Computed values

C24H16Cl2CuN2O4 (space group P-1) by r2SCAN+rVV10 -> depth of the other spin channel's band edge below the valence band maximum 0.49 eV, onset of opposite-spin states above the bottom of the conduction band 0.03 eV